bare Mo(110) slab, surface Mo atom (bonded to H and 10 Mo, and to 2 C of the adsorbate; 0.1 Å above the adsorbate-free surface's top heavy atom) beside the adsorbed product of the step Et* → CH2=CH2* + H* (earlier: Et is adsorbed alone), adsorption density 0.89 nm⁻² by r²SCAN on r²SCAN+rVV10 geometries (remark: the product may have lower forms) → Bader charge of Mo (ground state) 0.46 e, Bader charge of Mo (with the core hole, counting its charge) -0.01 e
Cu_Ni substitution at the Σ3 (111)[1-10] STGB in CsCl-type NiAl, boundary loaded with 1.76 solute atoms per nm² by PBEsol (remark: not checked against measurements) → segregation energy from the same sort of site in bulk NiAl (negative if bound) (most stable site) -0.21 eV
α-PbO2-type TiO2 with 2 La substituted for Ti and 1 O vacancy per 16 formula units, most favorable arrangement found, P1 symmetry, no external stress by r²SCAN+rVV10 (remark: not checked against measurements; the α-PbO2-type cell is partly reconstructed; the α-PbO2-type cell's phonons weren't tested) → shortest lattice constant 4.759 Å, middle lattice constant 5.069 Å, longest lattice constant 5.377 Å, volume per formula unit 32.35 Å³, largest displacement from an ideal site 1.11 Å
gaseous OsCl4⁺, cation of: osmium tetrachloride by ωB97M-V//ωB97X-D3(BJ) → ground-state spin multiplicity 2
low-density a-InGaZnO4 model with ρ = 4.75 g·cm⁻³, O atom (bonded to 1 In and 2 Ga; 3.19 Å from the defect) at an O vacancy holding one H (charge +1; as H on metal; the missing O was bonded to 1 Ga and 3 Zn; nearest metals Ga at 1.7 Å, Zn at 2.0 Å, Zn at 2.3 Å, Zn at 2.6 Å and Ga at 3.8 Å) by LAK on r²SCAN geometries (remark: such values missed their lab check; a learned potential made the glass) → quadrupole coupling C_Q of ¹⁷O 3.95 MHz
gas-phase reaction Al(OtBu)3 + NH3 → Al(NH2)(OtBu)2 + tBuOH by r²SCAN-D4//PBE0-D3(BJ) (remark: not checked against measurements) → reaction enthalpy at 298 K 51.3 kJ/mol
amorphous indium gallium oxide with an atomic In:Ga ratio of 3:1, O atom (bonded to 4 In at 2.10 to 2.47 Å), quenched sample no. 1, free of defects by HSE06 on r²SCAN geometries (remark: such values missed their lab check; a learned potential made the glass) → quadrupole coupling C_Q of ¹⁷O 1.01 MHz
beta-Si3N4, N vacancy complexed with the Si vacancy (VN–VSi), S = 1/2 center of charge 0 and roughly Cs symmetry, on the N site coordinated by 3 Si at 1.73 Å on average by DD-PBE0 on HSE06 geometries → net spin on all the N atoms 0.98 electrons, net spin on all the Si atoms 0.02 electrons
isolated neutral H–Cs diatomic system, energies in the center-of-mass system, collision at zero impact parameter, lowest state found by scalar-relativistic Hartree-Fock (remark: not checked against measurements) → distance of closest approach (at 1000 eV) 0.2142 Å, distance of closest approach (at 3000 eV) 0.1138 Å
Mo-substituted IrSi(011) (Si-terminated, one Si → Mo, site depth 2.7 Å), lattice parameters b < a < c by r²SCAN+rVV10 on rescaled rev-vdW-DF2 geometries (remark: the same calculation in rev-vdW-DF2 missed its lab check on pure metals; a whole plane shifted sideways, so it may depend on the slab's size; reference state: a whole plane shifted sideways, so it may depend on the slab's size) → segregation energy (from the like site 4.5 Å deep, negative if this site is favored) -0.15 eV
tetragonal (P42/nmc) Hf0.5Zr0.5O2:Mg with Mg at a cation-site fraction of 3.12% and compensating V_O at an O-site fraction of 1.56%, Zr16Hf15MgO63 SQS supercell, one configuration, matched to the polar phase's (111) plane at -3% biaxial strain, own lowest-energy orientation by r²SCAN+rVV10 (remark: this method missed its lab check; the tetragonal cell is distorted, and is tetragonal only on average) → mean static permittivity (at fixed strain) 24.8, static permittivity normal to the film (at fixed strain, with its fourfold axis at about 55° to the film's normal) 24.0, lowest principal static permittivity (at fixed strain) 16.8, middle principal static permittivity (at fixed strain) 25.5, highest principal static permittivity (at fixed strain) 32.2
gas-phase dissociative ionization e⁻ + GaMe2(SiH3) → GaMe2⁺ + SiH3 + 2 e⁻ by PBE0-D3(BJ)//ωB97X-D3(BJ) (remark: not checked against measurements) → thermochemical threshold energy at 0 K 8.79 eV